DFT results

AgAu$_{3}$C$_{4}$N$_{4}$S$_{4}$ (Pm, No. 6) by GGA-PBEsol (remark: doubtful: the cell and its end members may not have kept one structure) → formation energy referenced to the Pnnm phases of AgCNS and AuCNS 5.931 meV/atom